Calculated properties

We ran HISS on an unsaturated bond on a C atom bonded to three Si atoms, close to the interface of SiO2 on the polar faces of 4H-SiC, model 4 (depth 0.9 Å in the 4H-SiC, SiO2 on C-face (000-1), interface 2) (remark: one site in one model; the same calculation in HSE06 failed its lab check) and found that its defect level (0/-1) above E_V of 4H-SiC is 1.97 eV.